Computed values

compound & space group & method & remark & energy relative to the composition-weighted average of PtCl$_{3}$I and PtBr$_{3}$I in their C2/m forms [meV/atom] \\
\hline
PtBr$_{2}$ClI & #12 & DFT (LDA) & doubtful: it includes the strain energy of another functional's geometry & 5.66 \\